Simulation summary

Q: What does r²SCAN give for a Ga atom (with a share of the trapped electrons; neighbours O at 1.86, 1.89 and 1.91 Å; nearest metal Ga at 2.57 Å; 1.57 Å from the defect) at an O vacancy (charge 0; the missing O was bonded to 2 Ga and 1 Zn; nearest metals Ga at 1.4 Å, Ga at 1.6 Å, Zn at 2.2 Å, Ga at 3.3 Å and In at 3.3 Å) in low-density non-crystalline InGaZnO4 (mass density 5.24 g/cm³) (remark: a learned potential made the glass)?
A: The gain ΔN_s in sphere-integrated s-state occupation, referenced to the same atom in the defect-free system is 0.07.

Task: estimate the r²SCAN result for an In atom (with a share of the trapped electrons; neighbours O at 2.12, 2.34, 2.34, 2.40 and 2.43 Å; nearest metal In at 2.93 Å; 4.24 Å from the defect) at interstitial H (charge -1; as a hydroxyl; nearest metals Ga at 2.5 Å, In at 2.6 Å, Ga at 2.8 Å, In at 3.2 Å and In at 3.3 Å) in a-In-Ga-O (cation ratio In:Ga = 1:1) (remark: a learned potential made the glass; metals trap two of the electrons, and in HSE06 such forms are almost never as stable as charge +1).
Answer: gain ΔN_s in sphere-integrated s-state occupation, referenced to the same atom in the defect-free system 0.14

Q: What does r²SCAN give for an In atom (with a share of the trapped electrons; neighbours O at 2.10, 2.11, 2.13 and 2.54 Å; nearest metal In at 2.98 Å; 1.7 Å from the defect) at an O vacancy (charge 0; the missing O was bonded to 4 In; nearest metals In at 1.7 Å, In at 1.9 Å, In at 2.4 Å, In at 2.7 Å and In at 3.6 Å) in amorphous In-Ga-Zn oxide (In:Ga:Zn = 2:1:1) (remark: a learned potential made the glass)?
A: The gain ΔN_s in sphere-integrated s-state occupation, referenced to the same atom in the defect-free system is 0.10.

Task: estimate the r²SCAN result for an In atom (with a share of the trapped electrons; neighbours O at 2.18, 2.21, 2.27 and 2.55 Å; nearest metal In at 2.73 Å; 3.71 Å from the defect) at an O vacancy holding one H (charge -1; as H on metal; the missing O was bonded to 3 In and 1 Zn; nearest metals Zn at 1.6 Å, In at 2.1 Å, In at 2.2 Å, In at 3.6 Å and In at 3.7 Å) in amorphous mixed oxide of indium, gallium and zinc in the atomic proportions 4:1:1 (remark: a learned potential made the glass; it may ionize in a larger cell; metals trap two of the electrons, and in HSE06 such forms are almost never as stable as charge +1; includes a lasting rearrangement of the glass).
Answer: gain ΔN_s in sphere-integrated s-state occupation, referenced to the same atom in the defect-free system 0.24

Q: What does r²SCAN give for a Zn atom (with a share of the trapped electrons; neighbours O at 1.96, 2.02 and 2.09 Å; nearest metal Zn at 2.55 Å; 1.59 Å from the defect) at an O vacancy (charge 0; the missing O was bonded to 1 Ga and 3 Zn; nearest metals Zn at 1.5 Å, Zn at 1.6 Å, Zn at 1.6 Å, Ga at 2.7 Å and In at 3.5 Å) in amorphous mixed oxide of indium, gallium and zinc in the atomic proportions 1:2:1 (remark: a learned potential made the glass)?
A: The gain ΔN_s in sphere-integrated s-state occupation, referenced to the same atom in the defect-free system is 0.08.

Q: What does r²SCAN give for a Zn atom (with a share of the trapped electrons; neighbours O at 2.00, 2.07 and 2.21 Å; nearest metal Zn at 2.58 Å; 1.59 Å from the defect) at an O vacancy (charge 0; the missing O was bonded to 1 Ga and 3 Zn; nearest metals Zn at 1.4 Å, Zn at 1.6 Å, Zn at 2.0 Å, Ga at 2.5 Å and Zn at 2.9 Å) in amorphous mixed oxide of indium, gallium and zinc in the atomic proportions 1:3:6 (remark: a learned potential made the glass)?
A: The gain ΔN_s in sphere-integrated s-state occupation, referenced to the same atom in the defect-free system is 0.06.

Task: estimate the r²SCAN result for a Ga atom (with a share of the trapped electrons; neighbours O at 1.82, 1.89 and 2.00 Å; nearest metal Zn at 2.39 Å; 3.39 Å from the defect) at interstitial H (charge -1; as a hydroxyl; nearest metals Ga at 2.4 Å, Zn at 2.5 Å, Zn at 2.5 Å, Zn at 2.6 Å and Zn at 3.0 Å) in a-Ga-Zn-O (cation ratio Ga:Zn = 1:5) (remark: a learned potential made the glass; it may ionize in a larger cell; metals trap two of the electrons, and in HSE06 such forms are almost never as stable as charge +1; includes a lasting rearrangement of the glass).
Answer: gain ΔN_s in sphere-integrated s-state occupation, referenced to the same atom in the defect-free system 0.11

Q: What does r²SCAN give for an In atom (with a share of the trapped electrons; neighbours O at 2.12, 2.27, 2.29, 2.34 and 2.36 Å; nearest metal Zn at 2.84 Å; 2.01 Å from the defect) at an O vacancy (charge 0; the missing O was bonded to 3 In; nearest metals In at 2.0 Å, Zn at 2.2 Å, In at 2.4 Å, In at 2.5 Å and In at 2.9 Å) in amorphous mixed oxide of indium, gallium and zinc in the atomic proportions 5:1:3 (remark: a learned potential made the glass; the structure isn't a minimum in HSE06; it may ionize in a larger cell)?
A: The gain ΔN_s in sphere-integrated s-state occupation, referenced to the same atom in the defect-free system is 0.09.

Q: What does r²SCAN give for an In atom (with a share of the trapped electrons; neighbours O at 2.05, 2.12, 2.14 and 2.41 Å; nearest metal Zn at 2.90 Å; 1.98 Å from the defect) at an O vacancy (charge 0; the missing O was bonded to 1 In and 3 Zn; nearest metals Zn at 1.7 Å, Zn at 1.8 Å, In at 2.0 Å, Zn at 2.4 Å and In at 3.3 Å) in a-In-Zn-O (cation ratio In:Zn = 1:3) (remark: a learned potential made the glass)?
A: The gain ΔN_s in sphere-integrated s-state occupation, referenced to the same atom in the defect-free system is 0.05.

Task: estimate the r²SCAN result for an In atom (with a share of the trapped electrons; neighbours O at 2.09, 2.16 and 2.33 Å; nearest metal Zn at 2.63 Å; 4.2 Å from the defect) at interstitial H (charge -1; as a hydroxyl; nearest metals Ga at 2.2 Å, Zn at 2.2 Å, Ga at 2.5 Å, Zn at 2.6 Å and In at 3.1 Å) in amorphous mixed oxide of indium, gallium and zinc in the atomic proportions 4:2:3 (remark: a learned potential made the glass; metals trap two of the electrons, and in HSE06 such forms are almost never as stable as charge +1; includes a lasting rearrangement of the glass).
Answer: gain ΔN_s in sphere-integrated s-state occupation, referenced to the same atom in the defect-free system 0.16

Q: What does r²SCAN give for an In atom (with a share of the trapped electrons; neighbours O at 2.18, 2.18, 2.18 and 2.21 Å; nearest metal In at 2.82 Å; 1.88 Å from the defect) at an O vacancy holding one H (charge -1; as H on metal; the missing O was bonded to 2 In and 1 Ga; nearest metals In at 1.4 Å, In at 1.9 Å, Ga at 2.2 Å, In at 3.4 Å and In at 3.4 Å) in a-In-Ga-O (cation ratio In:Ga = 2:1) (remark: a learned potential made the glass; metals trap two of the electrons, and in HSE06 such forms are almost never as stable as charge +1)?
A: The gain ΔN_s in sphere-integrated s-state occupation, referenced to the same atom in the defect-free system is 0.10.

Task: estimate the r²SCAN result for a Zn atom (with a share of the trapped electrons; neighbours O at 1.95, 2.00 and 2.06 Å; nearest metal In at 2.68 Å; 2.48 Å from the defect) at interstitial H (charge -1; as a hydroxyl; nearest metals Ga at 2.4 Å, Zn at 2.5 Å, Zn at 2.6 Å, Ga at 2.8 Å and Ga at 3.0 Å) in amorphous In-Ga-Zn oxide (In:Ga:Zn = 1:1:4) (remark: a learned potential made the glass; it may ionize in a larger cell; metals trap two of the electrons, and in HSE06 such forms are almost never as stable as charge +1).
Answer: gain ΔN_s in sphere-integrated s-state occupation, referenced to the same atom in the defect-free system 0.06